{"compound": "IrAl", "system": "(110) film, about 11 Å thick, with W for the outermost Al", "method": "GGA-PBE", "density of states within about 0.2 eV of the Fermi energy [states/eV per atom]": 0.656}